Sc3GaS (Cmcm) by DFT-r2SCAN => cell volume per atom 20.1 Å3/atom